## MgCd2Pr (Fm-3m)
PBEsol results
remark: doubtful: it includes the strain energy of another functional's geometry
formation energy referenced to the Fm-3m phases of Mg3Pr and Cd3Pr: -64.38 meV/atom